Task: estimate the HSE06 hybrid DFT result for In on Hf's site next to interstitial H in monoclinic HfO2 [P21/c] (remark: the host may rearrange around In_Hf(+1)).
Answer: pairing energy (Fermi level at the host's own trapped hole's level, positive = bound) 0.05 eV

Task: estimate the r2SCAN+rVV10 result for a randomly mixed alloy of Hg0.486Zn0.514Se [F-43m].
Answer: atomic volume 25.4 Å^3/atom